Calculated properties

[ωB97M-V//ωB97X-D3(BJ)] WHF2⁺ → WF2⁺ + H (gas phase) (remark: not checked against measurements): dissociation energy at 0 K = 2.96 eV
[DD-r²SCAN] baddeleyite (zirconium(IV) oxide), Mg_Zr-V_O, lowest-energy configuration for each charge state (remark: not checked against measurements): lowest principal value of the elastic dipole (positive if it expands the crystal) (charge -2, Fermi level at the valence band top) = -4.9 eV, middle principal value of the elastic dipole (positive if it expands the crystal) (charge -2, Fermi level at the valence band top) = -2.3 eV, highest principal value of the elastic dipole (positive if it expands the crystal) (charge -2, Fermi level at the valence band top) = 6.6 eV
[HSE06 on r²SCAN geometries] amorphous gallium-zinc oxide (2:1 Ga:Zn), O atom (bonded to 1 Ga and 2 Zn at 1.80 to 1.93 Å) (the highest in coupling of 3 such), quenched, defect-free, sample ID 2 (remark: such values missed their lab check; a learned potential made the glass): quadrupole coupling C_Q of ¹⁷O = 6.00 MHz
[transition-state theory on rev-vdW-DF2//r²SCAN+rVV10] bare Co(0001) surface, reaction MoCl5 → MoCl5* (between the inhibitors) at a full inhibitor layer of acetylacetone (enol) (bound by Hacac → C5H7O2* + ½ H2; 2.7 per nm²), 10 Pa gas pressure, 1.47 nm² cell (remark: not checked against measurements; each molecule is taken to wait as the bound ion; from a constrained structure, not a true saddle; other bonds change too; the inhibitors move aside, over an unknown barrier; the top may be a constrained point on the way into the layer; with estimated vibrations): log10 of the reverse rate constant in s⁻¹ (400 °C) = 1.6
[r²SCAN+rVV10] zinc telluride, Al_i defect (remark: this charge state isn't settled): distance from the Al atom to its nearest neighbour, Te (charge +3) = 2.61 Å, distance from the Al atom to its nearest neighbour, Zn (charge -1) = 2.49 Å
[r²SCAN-D4//ωB97X-D3(BJ)] unimolecular decomposition of IrClBr(g) to IrBr(g) and Cl(g) (remark: not checked against measurements): bond dissociation energy at 0 K = 4.16 eV
[CCSD(T)//ωB97X-D3(BJ)] the gas-phase dissociative electron attachment e⁻ + SnHMe → SnMe⁻ + H (remark: not checked against measurements): thermochemical threshold energy at 0 K = 1.67 eV
[DFT (r2SCAN)] F-doped amorphous In-Ga-O (one F_O, In:Ga = 2:1), charge -1, as a fluoride ion, with two electrons trapped near it, with F bonded to Ga at 1.92 Å, In at 2.28 Å, In at 2.45 Å (remark: a learned potential made the glass; in a larger cell the conduction band may take its electrons): highest harmonic wavenumber of the defect's atoms, with the host held = 382 cm-1, Bader charge of that F = -0.79 e
[LDA on r²SCAN+rVV10 geometries] wurtzite GaN with Gd replacing Ga at the 180° domain wall on (10-10), zigzag inversion domain boundary (IDB*), charge state q = 0, one defect per 99 Å² of wall, planar wall motion (remark: not checked against measurements): barrier for the wall to step through the defect (easier direction) = 3.356 eV, barrier for the wall to step through the defect (harder direction) = 3.589 eV, highest overall climb for the wall to pass the defect (easier direction) = 3.598 eV, highest overall climb for the wall to pass the defect (harder direction) = 3.620 eV, barrier for the same area of wall without the defect = 3.459 eV
[harmonic transition-state theory on optB88-vdW//rev-vdW-DF2] the reaction Ru(acac)2(CO)2* → Ru(acac)2(CO)* + CO* on Ru(0001) precovered with 5.0 H per nm², 1.59 nm² cell, acac: acetylacetonate (remark: the same calculation in rev-vdW-DF2 missed its lab check on clean surfaces' barriers; the search may have missed a lower arrangement of the layer; any barrier to entering the layer is left out; may be too fast, as any rise to the separated fragments isn't counted): log10 of the reaction probability per collision from the gas (300 °C, if the layer doesn't block it) = 0.0
[PBE0-D3(BJ)//ωB97X-D3(BJ)] the gas-phase dissociation Se(NMe2)(OH) → Se(OH) + NMe2 (remark: not checked against measurements): bond dissociation energy at 0 K = 2.18 eV
[CCSD(T)//ωB97X-D3(BJ)] I-atom loss on electron ionization of gaseous SnF2I (products: SnF2⁺ + I + 2 e⁻) (remark: not checked against measurements): thermochemical threshold energy at 0 K = 11.60 eV
[ωB97M-V//r²SCAN+rVV10] amorphous InGaZnO4 with a surface OH concentration of 6.9 per nm², reaction O-H* + MoO2Cl2 → O-MoO2Cl* + HCl (first ligand exchange), slab model with a 1.16 nm² lateral cell (remark: not checked against measurements; one patch of a glass that a learned potential made): adsorption energy before reaction (negative if bound) = -1.93 eV, reaction energy (from the separated reactants to the separated products) = -1.01 eV, reaction energy (from the separated reactants to the adsorbed products, before desorption) = -1.30 eV, desorption energy of the gaseous product = 0.29 eV
[B3LYP-D4/C-PCM] the intermediate in the aqueous cleavage of the Si-O bond of Si(CH3)2(OH)-OSiH3 (a cluster model of a low-k organosilicate) by OH⁻, 3 further explicit waters, etchant at 1 mol/L, associative path; at this point: adduct: Si-O distance (bond to the leaving group) = 1.916 Å
[TASK] missing O atom with N added, near the boundary of amorphous SiO2 on amorphous InGaZnO4 (model 2), distance from interface 2 into the amorphous InGaZnO4: 1.3 Å (remark: one site in one model; shallow levels aren't counted; includes a wider rearrangement of the stack): stable charge with the Fermi level at the VBM of amorphous InGaZnO4 = 3 e, stable charge with the Fermi level at the CBM of amorphous InGaZnO4 = -1 e
[DFT (PBEsol)] Mg and Ti co-doped wurtzite AlN (25% and 25% of cation sites, respectively), cell relaxed to zero stress, single Al24Mg12Ti12N48 SQS, all units switched together via the layered hexagonal phase (remark: the same calculation in r2SCAN+rVV10 missed its lab check; probably an upper bound; real films switch at far lower fields): intrinsic coercive field from the path's steepest slope (forward) = 6.9 MV/cm, intrinsic coercive field from the path's steepest slope (backward) = 6.1 MV/cm
[r²SCAN+rVV10] bare Cu(111) surface, methoxo(methyl)bis(methylcyclopentadienyl)hafnium adsorbed on a full inhibitor layer of butanethiol (bound by BuSH → C4H9S* + ½ H2; 6.1 per nm²), less one molecule per cell,, 1.48 nm² of surface per supercell (remark: not checked against measurements): molecular adsorption energy (negative if bound) = -0.66 eV
[HSE06-D3(BJ)//r²SCAN+rVV10] Si(100)-(2×1), with one H on each dimer atom, etch step (*Si)SiBr3 → *SiBr + SiBr2(g) (SiBr2 leaving; once the site has reacted with 2 HBr), 1.18 nm² cell (remark: its k-points omit Γ, so the gap may be too wide; may include the relief of strain in an etched pit): calculated gap of the thin slab with its surface states (after the step, with any gaseous product gone) = 2.29 eV, highest occupied level of the slab (after the step, with any gaseous product gone, relative to vacuum) = -5.67 eV, lowest unoccupied level of the slab (after the step, with any gaseous product gone, relative to vacuum) = -3.38 eV
[HSE06 on r²SCAN geometries] amorphous In-Ga-Zn oxide (In:Ga:Zn = 3:1:1), O atom (bonded to 3 In and 1 Ga at 1.87 to 2.32 Å), defect-free, quenched sample 2 (remark: such values missed their lab check; a learned potential made the glass): quadrupole coupling C_Q of ¹⁷O = 2.77 MHz
[ωB97M-V//r²SCAN+rVV10] MeCHO adsorbed on dried amorphous SiO2, with strained, exposed Si and 1.4 free OH per nm², coverage 0.69 per nm², reacted: its O on 1 Si, 1 of its C on 1 O, inserted into a surface bond, and in the surface 1 Si-O bond opened (remark: the same calculation in r2SCAN+rVV10 missed its lab check; one small patch, and a learned potential made the glass; the surface is metastable, as it has a lower form; other products may be lower): reactive adsorption energy from the gas (negative if exothermic) = -2.39 eV
[scalar-relativistic r²SCAN] isolated neutral Li–Ga diatomic system, lowest electronic state found, classical scattering, repulsive part of the potential, Li projectile on a stationary Ga target, lab-frame energy (remark: not checked against measurements): nuclear stopping cross section (at 110 eV) = 29.4 eV Å², nuclear stopping cross section (at 330 eV) = 44.6 eV Å², nuclear stopping cross section (at 1100 eV) = 58.7 eV Å², nuclear stopping cross section (at 3299 eV) = 67.5 eV Å²
[rev-vdW-DF2] SiHCH3 adsorbed on the Si-terminated CoSi2(111) surface: net Bader charge on the adsorbate = 0.22 e, work function change on adsorption (one adsorbate per 1.12 nm²) = -0.45 eV, highest harmonic wavenumber of the adsorbate = 3028 cm-1
[DFT (r2SCAN)] molybdenum hemicarbide (Pbcn), Ru diffusing by the vacancy mechanism, substituting for Mo, with an Mo vacancy partner, cell setting a < c < b (remark: not checked against measurements): solute-vacancy binding energy (positive if they attract) = 0.39 eV
[RPBE//rev-vdW-DF2] the reaction CH3NH2* → CH3NH* + H* on Si-terminated C49-TiSi2(021) (axes a < c < b) (remark: not checked against measurements): reaction energy (each species adsorbed separately) = -0.59 eV